Simulation summary

Crystal & Symmetry & Case & Theory & Remark & Result & experimental value \\
\hline
hexagonal AgBaGe & P$\bar{6}$m2 & - & PBEsol & - & DOS near E$_{F}$ (about ±0.2 eV) 0.947 states/eV per atom; average Fermi velocity 3.183 10⁵ m/s; ħω_p (directional average) 3.889 eV; ħω_p,ab 4.477 eV; c-axis Drude plasma frequency 2.299 eV; ρ$_{0λ}$ averaged over transport directions 15.62 10⁻¹⁶ Ω m² & - \\
Ti5Al2 & C2/m & at 3 GPa & r2SCAN & doubtful: the average over energy may be far from the value at the Fermi level itself, and can even change the other way & DOS near E$_{F}$ (about ±0.2 eV) 0.920 states/eV per atom & - \\
WNi3 & I4/mmm & - & r²SCAN+rVV10 & - & DOS near E$_{F}$ (about ±0.2 eV) 0.638 states/eV per atom; average Fermi velocity 3.289 10⁵ m/s & - \\
hexagonal CN$_{2}$Zr$_{3}$ & P$\bar{6}$2m & - & PBEsol & - & DOS near E$_{F}$ (about ±0.2 eV) 0.636 states/eV per atom; Voigt–Reuss–Hill shear modulus 93.31 GPa; Hill Young's modulus E$_{H}$ 246.0 GPa; elastic constant C$_{11}$ 413.2 GPa; elastic constant C$_{12}$ 135.3 GPa; elastic constant C$_{13}$ 85.49 GPa & - \\
Y2AuPd & Fm-3m & - & MS2 & - & DOS near E$_{F}$ (about ±0.2 eV) 0.669 states/eV per atom; average Fermi velocity 5.870 10⁵ m/s & - \\
Pt2CuGe & Cmmm & - & r2SCAN & - & DOS near E$_{F}$ (about ±0.2 eV) 0.439 states/eV per atom; average Fermi velocity 5.283 10⁵ m/s; Voigt–Reuss–Hill shear modulus 32.82 GPa; Hill Young's modulus E$_{H}$ 93.29 GPa; ħω_p (directional average) 5.401 eV; ρ$_{0λ}$ averaged over transport directions 11.41 10⁻¹⁶ Ω m² & - \\
tetragonal iron digermanide & I4/mcm & pressurized to 6 GPa & HSE06 & - & DOS near E$_{F}$ (about ±0.2 eV) 0.209 states/eV per atom; spin polarisation of the electronic states near the Fermi level 50.83 %; largest atomic spin magnetic moment 2.525 Bohr magnetons & FeGe2 (I4/mcm) at ambient pressure: ordered moment = 1 μB (for Fe, 4.2 K, approximate) \\
tetragonal AgLu$_{2}$Pd & P4/mmm & with the lattice vectors of Sc$_{2}$PdAg & HSE06 & - & DOS near E$_{F}$ (about ±0.2 eV) 0.505 states/eV per atom; average Fermi velocity 7.092 10⁵ m/s & - \\
rhombohedral AlLaPt$_{2}$ & R$\bar{3}$m & - & AM05+SOC & - & DOS near E$_{F}$ (about ±0.2 eV) 0.517 states/eV per atom & - \\
trigonal CNNb$_{2}$Ta$_{2}$ & P3m1 & - & r²SCAN+SOC & - & DOS near E$_{F}$ (about ±0.2 eV) 0.379 states/eV per atom & - \\
rhombohedral GeLa$_{2}$Rh$_{3}$ & R$\bar{3}$m & - & vdW-DF2 & - & DOS near E$_{F}$ (about ±0.2 eV) 0.577 states/eV per atom & - \\
tetragonal AgCu & P4/nmm & - & PBEsol & - & DOS near E$_{F}$ (about ±0.2 eV) 0.278 states/eV per atom; Voigt–Reuss–Hill shear modulus 41.52 GPa; Hill Young's modulus E$_{H}$ 113.1 GPa; elastic constant C$_{11}$ 198.7 GPa; elastic constant C$_{12}$ 91.78 GPa; elastic constant C$_{13}$ 124.7 GPa & - \\
hexagonal Cu$_{3}$Nb$_{4}$ & P6/mmm & - & r²SCAN+rVV10 & - & DOS near E$_{F}$ (about ±0.2 eV) 0.859 states/eV per atom & - \\
cubic GaPdRuZn & F$\bar{4}$3m & - & LDA & - & DOS near E$_{F}$ (about ±0.2 eV) 0.347 states/eV per atom; average Fermi velocity 6.132 10⁵ m/s & - \\
trigonal CInNbV & P$\bar{3}$m1 & - & PBEsol & - & DOS near E$_{F}$ (about ±0.2 eV) 0.632 states/eV per atom; Voigt–Reuss–Hill shear modulus 100.4 GPa; Hill Young's modulus E$_{H}$ 249.0 GPa; elastic constant C$_{11}$ 284.3 GPa; elastic constant C$_{12}$ 68.71 GPa; elastic constant C$_{13}$ 114.6 GPa & - \\
hexagonal AuGaV & P$\bar{6}$2m & - & BEEF-vdW & not the ground state & DOS near E$_{F}$ (about ±0.2 eV) 1.038 states/eV per atom; spin polarisation of the electronic states near the Fermi level 74.56 %; largest atomic spin magnetic moment 2.187 Bohr magnetons & - \\
WAl5 & R32 & +3.6% uniaxial strain along [1-100], other dimensions held & OFR2 & - & DOS near E$_{F}$ (about ±0.2 eV) 0.259 states/eV per atom; energy relative to the unstrained structure 12.12 meV/atom; uniaxial stress σ (positive in tension) 7.080 GPa & - \\
MoNiSi & Imma & - & SOGGA & - & DOS near E$_{F}$ (about ±0.2 eV) 0.641 states/eV per atom & - \\
trigonal Al$_{2}$PdPt$_{3}$Zr$_{2}$ & P3m1 & with the lattice vectors of Zr$_{2}$PdNi$_{3}$Al$_{2}$ & HISS & - & DOS near E$_{F}$ (about ±0.2 eV) 0.384 states/eV per atom & - \\
tetragonal AlAu$_{6}$Zr & P4/mmm & - & rMS-RPBEl & - & DOS near E$_{F}$ (about ±0.2 eV) 0.547 states/eV per atom & - \\
trigonal Ga$_{2}$MgSrZn$_{2}$ & P$\bar{3}$m1 & - & LDA (VWN) & - & DOS near E$_{F}$ (about ±0.2 eV) 0.394 states/eV per atom & - \\
monoclinic CoInMg$_{2}$Zn$_{2}$ & C2/m & - & r²SCAN+rVV10 & - & DOS near E$_{F}$ (about ±0.2 eV) 0.453 states/eV per atom & - \\
alpha′-Ag3In & Pm-3m & +1% uniaxial strain along [111] & HSE06 & - & DOS near E$_{F}$ (about ±0.2 eV) 0.245 states/eV per atom; average Fermi velocity 14.19 10⁵ m/s & - \\
tetragonal Gd$_{3}$RhZn$_{2}$ & P4/mmm & - & PBEsol+U & - & DOS near E$_{F}$ (about ±0.2 eV) 0.656 states/eV per atom; spin polarisation of the electronic states near the Fermi level -1.00 %; largest atomic spin magnetic moment 7.059 Bohr magnetons & - \\